{"formula": "monoclinic YPtSiGe", "sg": "Cm, No. 8", "xc": "MACE-MPA-0 (machine-learned potential)", "bulk modulus B_0 [GPa]": 110}
{"formula": "orthorhombic CdPbPSb", "sg": "I212121, No. 24", "xc": "PET-OMat-S (machine-learned potential)", "bulk modulus B_0 [GPa]": 38}
{"formula": "hexagonal Ti5Ge3Se", "sg": "P63/mcm, No. 193", "xc": "MACE-MPA-0 (machine-learned potential)", "bulk modulus B_0 [GPa]": 155}
{"formula": "orthorhombic Mg2PbSe2Te", "sg": "Cmc21, No. 36", "xc": "PET-MAD-S 1.6 (machine-learned potential)", "remark": "doubtful: it relaxed to a cell whose proportions differ from the given one's by over 8%", "bulk modulus B_0 [GPa]": 31}
{"formula": "orthorhombic Pd6AuAl2", "sg": "Fmmm, No. 69", "xc": "DFT-r2SCAN", "bulk modulus B_0 [GPa]": 170}
{"formula": "orthorhombic Ga4AlP2As3", "sg": "Imm2, No. 44", "xc": "DFT-r2SCAN", "bulk modulus B_0 [GPa]": 79}
{"formula": "monoclinic SnGeSSe", "sg": "P2/m, No. 10", "xc": "MACE-MPA-0 (machine-learned potential)", "bulk modulus B_0 [GPa]": 58}
{"formula": "orthorhombic AgNCO", "sg": "Cmcm, No. 63", "xc": "rVV10", "bulk modulus B_0 [GPa]": 22}
{"formula": "triclinic C14H4Br6N4", "sg": "P-1, No. 2", "xc": "PET-MAD-S 1.6+D3(BJ) (machine-learned potential)", "bulk modulus B_0 [GPa]": 12}
{"formula": "tetragonal Ca3Ag2Sn", "sg": "P4/mmm, No. 123", "xc": "DFT-PBEsol", "bulk modulus B_0 [GPa]": 43}
{"formula": "rhombohedral AlB6Sb7", "sg": "R3, No. 146", "xc": "PET-OMat-S (machine-learned potential)", "bulk modulus B_0 [GPa]": 87}
{"formula": "NbRuFeIn", "sg": "F-43m", "xc": "DFT-r2SCAN", "bulk modulus B_0 [GPa]": 217}
{"formula": "trigonal Hf3Pt2NiGe3", "sg": "P3m1, No. 156", "xc": "PET-OMat-S+D3(BJ) (machine-learned potential)", "bulk modulus B_0 [GPa]": 152}
{"formula": "rhombohedral Cd7S2Se2Te3", "sg": "R3m, No. 160", "xc": "Stillinger-Weber (force field)", "bulk modulus B_0 [GPa]": 49}
{"formula": "SrGa2As2", "sg": "P63/mmc", "case": "on the lattice of SrGa2P2", "xc": "DFT-PBEsol", "bulk modulus B_0 [GPa]": 85}
{"formula": "Fe4CoPd2Ni", "sg": "I4/mmm", "xc": "SevenNet-l3i5 (machine-learned potential)", "bulk modulus B_0 [GPa]": 155}